Calculated properties

Compound  Case  Method  Remark  Result
La/V co-substituted anatase TiO2 with 1 La and 1 V on the Ti sublattice per 16 f.u.  most favorable arrangement found, P1 symmetry, no external stress  r2SCAN+rVV10  not checked against measurements  average bond length at the Ti sites 1.943 Å; effective CN of Ti atoms 5.7; average bond length at the V sites 1.783 Å; effective CN of V atoms 4.4; average bond length at the La sites 2.311 Å; effective CN of La atoms 5.7
coherent periodic TiO2/SiO2 multilayer in the anatase structure with (001)-oriented layers  fully relaxed I-4m2 cell, repeat of 5 + 1 cation layers  r2SCAN+rVV10  not checked against measurements; functionals give different space groups  average bond length at the Ti sites 1.935 Å; shortest Ti bond length 1.906 Å; effective CN of Ti atoms 5.9; maximum atomic displacement of Ti relative to its ideal position 0.15 Å; average bond length at the Si sites 1.804 Å; shortest Si bond length 1.720 Å
La/Sb-substituted TiO2 with the α-PbO2 crystal structure (1 Ti-site La and 1 Ti-site Sb per 16 f.u.)  most favorable arrangement found, P1 symmetry, no external stress  r2SCAN+rVV10  not checked against measurements; the α-PbO2-type cell is partly reconstructed; the α-PbO2-type cell's phonons weren't tested  average bond length at the Ti sites 1.938 Å; effective CN of Ti atoms 5.3; average bond length at the Sb sites 2.002 Å; effective CN of Sb atoms 6; average bond length at the La sites 2.326 Å; effective CN of La atoms 6.1